Calculated properties

## HgZnTe2 in P-4m2, no. 115, bismuth incorporated on the tellurium sublattice, 12.5% Bi substitution
DFT-PBE results
lattice constant a: 4.502 Å
c: 6.552 Å
mean distance between the dopant and its 4 nearest neighbours: 2.786 Å
relative change in volume per atom: 0.614 %

## Sc2Ge2Te5 in P-3m1, As substituting for Te (next to 6 Ge), 1 in 20
r2SCAN+rVV10 results
ΔE_sub: 0.50 eV